Compound, Symmetry, Theory, Band center ε_3p − E_F of occupied Si states [eV], 2p-projected electron count per C site in the occupied bands, Band center ε_2p − E_F of occupied C states [eV]
Y2MoMnSi2C, Cm, r²SCAN, -3.13, 3.2, -3.51